Simulation summary

DFT-PBEsol gives tetragonal O1 Ti2 Zr2 in P4/mmm, No. 123 (+0.8% biaxial strain in the (110) plane) a density of states within about 0.2 eV of the Fermi level of 1.081 states/eV per atom, an energy relative to the unstrained cell of 1.399 meV/atom and a mean in-plane stress, positive in tension of 1.950 GPa.

SCAN gives rock salt gallium monoarsenide a density of states within about 0.2 eV of the Fermi level of 0.520 states/eV per atom and a mean Fermi velocity of 9.719 10⁵ m/s.

MVS gives Rh2RuAl4 in R3m (+1% biaxial strain in the (0001) plane) (remark: doubtful: the average over energy may be far from the value at the Fermi level itself, and can even change the other way) a density of states within about 0.2 eV of the Fermi level of 0.618 states/eV per atom.

DFT (LDA) predicts that orthorhombic Pd7 Rh2 in Fmmm, No. 69 has a density of states within about 0.2 eV of the Fermi level of 2.164 states/eV per atom.

PBEsol+SOC gives hexagonal Sn1 Ti1 Zn1 in P63/mmc, No. 194 (on the lattice of TiZnAl) a density of states within about 0.2 eV of the Fermi level of 1.028 states/eV per atom.

MS0 predicts that cubic Al1 Pt7 in Fm-3m, No. 225 (at 4 GPa) (remark: doubtful) has a density of states within about 0.2 eV of the Fermi level of 0.973 states/eV per atom.

hybrid DFT (HSE06) predicts that A15 Cr3Rh (+0.5% biaxial strain in the (001) plane) has a density of states within about 0.2 eV of the Fermi level of 0.792 states/eV per atom, an energy relative to the unstrained cell of 1.045 meV/atom and a mean in-plane stress, positive in tension of 2.940 GPa.

DFT-PBEsol gives monoclinic Co1 Nb1 in P2/m, No. 10 a density of states within about 0.2 eV of the Fermi level of 1.192 states/eV per atom.

DFT (r2SCAN) predicts that monoclinic C3 Hf1 N1 Ta4 in Cm, No. 8 (+1% uniaxial strain along [100]) has a density of states within about 0.2 eV of the Fermi level of 0.415 states/eV per atom, an energy relative to the unstrained cell of 1.381 meV/atom and a uniaxial stress, positive in tension of 3.597 GPa.

OFR2 predicts that rhombohedral Hf2 Se6 Ta1 in R-3, No. 148 (-0.8% biaxial strain in the (0001) plane) has a density of states within about 0.2 eV of the Fermi level of 0.398 states/eV per atom.

DFT (r2SCAN) predicts that cubic Co1 Pd1 Ti6 in Pm-3, No. 200 has a density of states within about 0.2 eV of the Fermi level of 1.351 states/eV per atom.

DFT (LDA) predicts that rhombohedral Sn2 Te3 in R-3m, No. 166 has a density of states within about 0.2 eV of the Fermi level of 0.496 states/eV per atom.

HISS gives Hf4B2GeZn in P-6m2 (on the lattice of Hf4C2GeZn) a density of states within about 0.2 eV of the Fermi level of 0.346 states/eV per atom.

DFT-PBEsol gives orthorhombic Au3 B2 in Imma, No. 74 (on the lattice of Ir3B2) a density of states within about 0.2 eV of the Fermi level of 0.343 states/eV per atom.

DFT-PBEsol predicts that monoclinic Cs4 O4 Pt1 in C2/m, No. 12 (+3% biaxial strain in the (001) plane, other dimensions held) has a density of states within about 0.2 eV of the Fermi level of 1.342 states/eV per atom, an energy relative to the unstrained cell of 9.057 meV/atom and a mean in-plane stress, positive in tension of 1.939 GPa.

rev-vdW-DF2 predicts that Bi2Te3-type indium sesquitelluride has a density of states within about 0.2 eV of the Fermi level of 0.292 states/eV per atom.

DFT (r2SCAN) predicts that orthorhombic Mn5 Pd1 in Amm2, No. 38 has a density of states within about 0.2 eV of the Fermi level of 1.220 states/eV per atom.

DFT (r2SCAN) predicts that tetragonal Si1 Ti1 V1 in P4/nmm, No. 129 (on the lattice of HfVSi) has a density of states within about 0.2 eV of the Fermi level of 0.583 states/eV per atom, an elastic constant C11 of 134.8 GPa, an elastic constant C12 of 137.7 GPa, an elastic constant C13 of 49.92 GPa, an elastic constant C33 of 264.1 GPa and an elastic constant C44 of 84.06 GPa.

hybrid DFT (HSE06) gives rhombohedral Co2 Ni1 Sc4 Zn1 in R-3m, No. 166 (+4.5% uniaxial strain along [1-100], other dimensions held) a density of states within about 0.2 eV of the Fermi level of 0.536 states/eV per atom, an energy relative to the unstrained cell of 17.54 meV/atom and a uniaxial stress, positive in tension of 7.402 GPa.

WC predicts that tetragonal Ge3 Pd4 Sr2 Zn1 in P-4m2, No. 115 has a density of states within about 0.2 eV of the Fermi level of 0.515 states/eV per atom.

DFT-PBEsol gives rhombohedral Ga3 Ge2 in R-3m, No. 166 a density of states within about 0.2 eV of the Fermi level of 0.385 states/eV per atom.

TM predicts that orthorhombic iridium monosilicide (+1.5% biaxial strain in the (001) plane) has a density of states within about 0.2 eV of the Fermi level of 0.421 states/eV per atom, an energy relative to the unstrained cell of 6.434 meV/atom and a mean in-plane stress, positive in tension of 5.066 GPa.

LAK gives RhCu3Al6 in P3m1 (remark: doubtful: the cell isn't fully relaxed) a density of states within about 0.2 eV of the Fermi level of 0.162 states/eV per atom.

LAK gives tetragonal platinum(II) fluoride (PtF2) in P42/mnm, No. 136 (on the lattice of NiF2) (remark: doubtful: a missing or small moment may come from starting with too little spin, or none) a density of states within about 0.2 eV of the Fermi level of 0.594 states/eV per atom.